Computed values

* YGeS (I4/mmm, no. 139), Bi atom occupying a Ge lattice site (Bi_Ge), 1 in every 10 substituted: TM density of states within about 0.4 eV of the Fermi energy 0.340 states/eV per atom
* Li5IrO4 (C2/m), neutral Li vacancy (site 2 of 3), 30-atom cell: DFT (PBEsol) (remark: doubtful) density of states within about 0.4 eV of the Fermi energy 0.308 states/eV per atom, spin polarisation near the Fermi level -5.27 %, net magnetic moment of the simulation cell (spin only) 2.65 μB, maximum local spin moment 1.420 μB
* Cu2HgSnS3Te (Cm, no. 8), P atom occupying a S lattice site (P_S) (site 2 of 2), 1 in every 12 substituted: r2SCAN meta-GGA density of states within about 0.4 eV of the Fermi energy 0.298 states/eV per atom
* MgAu5Bi (P4/mmm), neutral Au-on-Bi antisite, 28-atom cell: optB88-vdW density of states within about 0.4 eV of the Fermi energy 0.361 states/eV per atom
* Pd3AuZn4 (P4/mmm, no. 123): DFT (PBEsol) density of states within about 0.4 eV of the Fermi energy 0.277 states/eV per atom
* Zr2C (P-3m1, no. 164): DFT-LDA density of states within about 0.4 eV of the Fermi energy 0.845 states/eV per atom
* WV2IrO8 (Imm2): BLYP density of states within about 0.4 eV of the Fermi energy 0.338 states/eV per atom, spin polarisation near the Fermi level 70.96 %, maximum local spin moment 1.513 μB
* MgIn2P2 (P63/mmc, no. 194), As atom occupying a P lattice site (As_P), 1 in every 16 substituted: DFT (PBEsol) density of states within about 0.4 eV of the Fermi energy 0.089 states/eV per atom